r2SCAN predicts that neutral H in an interstitial position in Ti4TaC4 (I4/m) (supercell of 36 atoms) has a DOS near E_F (about ±0.4 eV) of 0.354 states/eV per atom.

SG4 predicts that SrPtAl2Si (Fmm2) has a DOS near E_F (about ±0.4 eV) of 0.352 states/eV per atom.